[r2SCAN+rVV10] tetragonal V2Al3 (P4/m), (110) slab, film thickness 8.5 Å: work function = 4.1 eV
[HSE06] monoclinic Zr3Ni8Al (Cm), neutral Ni vacancy (V(Ni)) (site 1 of 4), 36-atom supercell, elemental reference states (remark: doubtful: it includes the strain energy of another functional's geometry): E_f = 1.3 eV
[WC] orthorhombic V2AuS4 (Imm2), (100) slab, film thickness 6.3 Å: density of electronic states g(E) within roughly 0.2 eV on either side of the Fermi level = 0.380 states/eV per atom
[r2SCAN+SOC] hexagonal Pd2Si: density of electronic states g(E) within roughly 0.4 eV on either side of the Fermi level = 0.213 states/eV per atom
[r2SCAN] hexagonal Mg7In (P-6m2), substitutional Sn impurity at the Mg site (Sn(Mg)) (site 2 of 3), 4.76% Sn substitution: density of electronic states g(E) within roughly 0.4 eV on either side of the Fermi level = 0.393 states/eV per atom
[r2SCAN+rVV10] monoclinic NbW3Se4Te4 (Pm), neutral antisite Nb on the Te sublattice (Nb(Te)) (site 2 of 4), 24-atom supercell, elemental reference states: E_f = 2.6 eV
[PBEsol+D3(BJ)] orthorhombic CsAuTe (Pmma), (001) slab, film thickness 7.3 Å (remark: doubtful: it includes the strain energy of another functional's geometry): surface energy per unit area = 0.3 J m-2
[PBEsol] Sr6SnGeO2 (Imm2): V/N = 26 A^3/atom
[PBEsol] TaV5C4, (100) film, about 12 Å thick (on the ordered crystal's own axes), with W for the outermost V: density of electronic states g(E) within roughly 0.2 eV on either side of the Fermi level = 0.650 states/eV per atom
[PBEsol] β-FeB4O7, substitutional Al impurity at the B site (Al(B)) (site 2 of 2), 1 of 16 replaced: density of electronic states g(E) within roughly 0.4 eV on either side of the Fermi level = 0.258 states/eV per atom, spin polarization P close to the Fermi level = -100 %, total spin moment per cell = 16 μB, max. atomic spin moment m_s = 3.428 μB
[r2SCAN] monoclinic AgInSn3 (C2/m), (001) slab, film thickness 5.8 Å: surface energy per unit area = 0.3 J m-2
[PBEsol] monoclinic CuAgZn4Al2Se8 (Cm): V/N = 23 A^3/atom
[EAM (force field)] orthorhombic ZrTa7Co2Ni2 (Cmm2): bulk elastic modulus = 163 GPa
[r2SCANh] Sr2SnSe4 (Ama2), P substituting for Se (4-fold site), 1 in 16: calculated gap between the highest occupied and lowest unoccupied levels = 1.202 eV, total spin moment per cell = 1 μB, max. atomic spin moment m_s = 0.287 μB
[r2SCAN+SOC] cubic PdBiS (P213), substitutional I impurity at the S site (I(S)), 1 of 8 replaced: density of electronic states g(E) within roughly 0.4 eV on either side of the Fermi level = 0.372 states/eV per atom
[MN15-L] trigonal Sc3Ir2Co (P-3m1) (remark: doubtful: the average over energy may be far from the value at the Fermi level itself, and can even change the other way): spin polarization P close to the Fermi level = 14.38 %